Formula	System	Theory	Remark	Mean N-Co bond length to the surface [Å]	Mean Bader charge of the largest adsorbed fragment of a molecule [e]	Change in surface dipole moment per simulation cell from the uninhibited surface (positive when its positive end faces outward) [e Å]
wurtzite CoO(0001) with 5.7 bridging OH per nm² (a model of cobalt's native oxide)	inhibitor layer of pyridine (bound by pyridine → pyridine*), 1.40 nm² cell, 0.7 molecules per nm²	r2SCAN+rVV10	this layer may not form	2.02	0.04	0.37